Simulation summary

Calculations on a neutral W-on-S antisite in a sheet of WS2 (36-atom cell, W-rich) with DFT (LDA) yield a defect formation energy of 5.86 eV.

With DFT (PBEsol), we obtain for a neutral Pd vacancy (4-fold site) in Pd6Si2Ge in P3 (27-atom cell, from the pure elements) a defect formation energy of 1.61 eV.